First-principles data

[PBE+D3(BJ)] MnBi2Te4 (space group R-3m), I substituting for Te (next to 3 Mn), 1 in 16 (remark: doubtful: the moment doesn't fit the electron count, so bands are partly filled on this k-mesh): total spin magnetic moment of the cell = 19.52 μB, maximum site-projected spin moment = 4.101 μB
[DFT (r2SCAN)] Al1 As6 In5 (space group P3m1, #156), Pb_In (site 1 of 5), 1-in-15 replacement (remark: doubtful): total spin magnetic moment of the cell = 0.274 μB, maximum site-projected spin moment = 0.027 μB
[DFT (PBEsol)] Al2 Lu1 O6 Sc1 (space group P-3m1, #164), N_O (site 1 of 3), 1-in-18 replacement: total spin magnetic moment of the cell = 1 μB, maximum site-projected spin moment = 0.596 μB
[DFT (PBE)] monoclinic sodium nickel oxide, neutral O_i, calculated in a cell of 36 atoms: total spin magnetic moment of the cell = 9 μB, maximum site-projected spin moment = 0.930 μB
[DFT (PBE)] Al3 N8 V3 (space group P-6, #174), C_N (next to 3 V), 12.5% C substitution (remark: doubtful): total spin magnetic moment of the cell = 0.234 μB, maximum site-projected spin moment = 0.100 μB
[DFT (PBEsol)] Ge1 N4 Si1 Sn1 (space group Pm, #6), Al_Si (site 2 of 2), 1-in-4 replacement (remark: doubtful): total spin magnetic moment of the cell = 0.016 μB, maximum site-projected spin moment = 0.002 μB
[LDA+U] MnS (space group Cmc21), Se substituting for S, 1 in 16: total spin magnetic moment of the cell = 0.000 μB, maximum site-projected spin moment = 4.400 μB
[DFT (LDA)] Al1 As5 Ga5 Sb1 (space group P3m1, #156), Ge_As (site 1 of 5), 20% Ge substitution (remark: doubtful): total spin magnetic moment of the cell = 0.140 μB, maximum site-projected spin moment = 0.036 μB
[RPBE] ordered LiGa0.5Al0.5O2 (space group C2221, #20), Ti_Al, 12.5% Ti substitution (remark: doubtful): total spin magnetic moment of the cell = 0.926 μB
[DFT (PBE)] As1 B1 Ca3 O3 (space group P63/mmc, #194), neutral V_Ca (6-fold site), calculated in a cell of 48 atoms: total spin magnetic moment of the cell = 1.999 μB, maximum site-projected spin moment = 0.257 μB
[DFT (PBE)] Ba2 I2 O1 (space group Ibam, #72), Te_I, 12.5% Te substitution: total spin magnetic moment of the cell = 0.998 μB, maximum site-projected spin moment = 0.353 μB
[DFT (PBE)] Cu2ScGaO4 (space group P-3m1), neutral Cu vacancy, 32-atom cell (remark: doubtful): total spin magnetic moment of the cell = 1.002 μB
[WC] orthorhombic barium chloride, Te_Cl (12-fold site), 6.25% Te substitution: total spin magnetic moment of the cell = 1 μB, maximum site-projected spin moment = 0.701 μB
[DFT (PBEsol)] SnGe2Si3N8 (space group Pm), neutral N vacancy (site 8 of 8), 28-atom cell (remark: doubtful): total spin magnetic moment of the cell = 0.499 μB, maximum site-projected spin moment = 0.062 μB
[DFT (r2SCAN)] ordered Ge0.5Sn0.5O2 (space group Cmmm, #65), N_O (next to 2 Ge and 1 Sn), 1-in-16 replacement: total spin magnetic moment of the cell = 1 μB, maximum site-projected spin moment = 0.639 μB
[DFT (PBEsol)] Cd2SSe (space group P3m1), As substituting for Se, 1 in 9 (remark: doubtful): total spin magnetic moment of the cell = 0.500 μB, maximum site-projected spin moment = 0.103 μB
[DFT (r2SCAN)] ordered Mg0.5Zn0.5O (space group Cm, #8), Ni_Zn (site 1 of 4), 25% Ni substitution: total spin magnetic moment of the cell = 2 μB, maximum site-projected spin moment = 1.687 μB
[DFT (r2SCAN)] rhombohedral cadmium titanate, N_O, 16.7% N substitution: total spin magnetic moment of the cell = 1 μB, maximum site-projected spin moment = 0.542 μB
[revPBE] Ba1 Li2 Mg1 O8 P2 (space group P-3, #147), Si_P, 1-in-6 replacement: total spin magnetic moment of the cell = 1 μB, maximum site-projected spin moment = 0.413 μB
[PBEsol+D3(BJ)] ordered In0.75Ga0.25Se0.75S0.25 (space group P3m1, #156), Si_Ga, 1-in-4 replacement (remark: doubtful): total spin magnetic moment of the cell = 0.200 μB, maximum site-projected spin moment = 0.019 μB
[rVV10] ordered GaSe0.625S0.375 (space group P3m1, #156), As_S (site 3 of 3), 1-in-9 replacement (remark: doubtful): total spin magnetic moment of the cell = 0.121 μB, maximum site-projected spin moment = 0.022 μB
[PBE0] Ge1 Si2 (space group P3m1, #156), P_Si (site 7 of 8), 12.5% P substitution (remark: doubtful): total spin magnetic moment of the cell = 0.040 μB, maximum site-projected spin moment = 0.010 μB
[DFT (PBE)] ZrO2 (space group P42/nmc), N substituting for O, 6.25% N: total spin magnetic moment of the cell = 1 μB, maximum site-projected spin moment = 0.435 μB
[DFT (PBE)] strontium titanate (space group P4/mmm, #123), N_O (site 2 of 2), +1% biaxial strain in the (001) plane, 1/18 doping: total spin magnetic moment of the cell = 1 μB, maximum site-projected spin moment = 0.746 μB
[DFT (r2SCAN)] Cl6 Si1 Zn1 (space group R-3, #148), neutral V_Zn, calculated in a cell of 32 atoms: total spin magnetic moment of the cell = 2 μB, maximum site-projected spin moment = 0.127 μB
[DFT (r2SCAN)] Al2 As2 Ga1 P1 (space group Cm, #8), neutral V_Al (next to 2 As and 2 P), calculated in a cell of 36 atoms (remark: doubtful: the moment doesn't fit the electron count, so bands are partly filled on this k-mesh): total spin magnetic moment of the cell = 1.556 μB, maximum site-projected spin moment = 0.247 μB
[DFT (PBEsol)] corundum-type In2O3 (space group R-3c), Cd substituting for In, 1 in 12: total spin magnetic moment of the cell = 1 μB, maximum site-projected spin moment = 0.097 μB
[PBEsol+D3(BJ)-ATM] hafnium diselenide, neutral V_Se in a sheet, calculated in a cell of 36 atoms (remark: doubtful): total spin magnetic moment of the cell = 0.000 μB
[RPBE+D3] ZnSiN2 (space group R3m), neutral N interstitial, 28-atom cell (remark: doubtful): total spin magnetic moment of the cell = 0.245 μB, maximum site-projected spin moment = 0.014 μB
[DFT (r2SCAN)] La1 O8 P2 Y1 (space group I-4m2, #119), Ge_P (site 1 of 2), 16.7% Ge substitution: total spin magnetic moment of the cell = 0.980 μB, maximum site-projected spin moment = 0.123 μB
[SCAN] C1 Li1 (space group Immm, #71), B_C, 1-in-16 replacement: total spin magnetic moment of the cell = 1 μB, maximum site-projected spin moment = 0.145 μB
[vdW-DF-C09] molybdenum diselenide (space group P63/mmc, #194), Bi_Mo, -3% biaxial strain in the (0001) plane, 1/8 doping (remark: doubtful): total spin magnetic moment of the cell = 0.001 μB, maximum site-projected spin moment = 0.000 μB